Computed values

CCSD(T)//ωB97X-D3(BJ) gives gaseous Ga(iPr) (name: isopropylgallium) a vertical ionization energy of 7.45 eV.
PBE0-D3(BJ)//ωB97X-D3(BJ) gives gaseous ZrCl2(NH2) (name: amidodichlorozirconium) (remark: not checked against measurements) a vertical ionization energy of 7.28 eV, an adiabatic ionization potential of 7.11 eV, a vertical electron affinity of 0.64 eV, an adiabatic electron affinity EA_ad of 0.75 eV and a vertical detachment energy of the anion of 0.99 eV.
r2SCAN-D4//ωB97X-D3(BJ) gives gaseous LiCp (name: (cyclopentadienyl)lithium) (remark: not checked against measurements) a vertical ionization energy of 7.94 eV and an adiabatic ionization potential of 7.49 eV.
r2SCAN-D4//ωB97X-D3(BJ) gives gaseous Al(CF3)2 (name: bis(trifluoromethyl)aluminium) (remark: not checked against measurements) a vertical ionization energy of 9.01 eV, an adiabatic ionisation energy to the rearranged cation of 5.25 eV, a vertical electron affinity of 1.85 eV, an adiabatic electron affinity EA_ad of 2.39 eV and a vertical detachment energy of the anion of 2.77 eV.